Within r2SCAN+rVV10 with HSE06 band edges, a Te-on-Se antisite (TeSe) in HgCd2Te2Se (Cmc2_1, #36) (in the growth that favours it most) is found to have a formation energy with Fermi level in mid gap of -0.09 eV.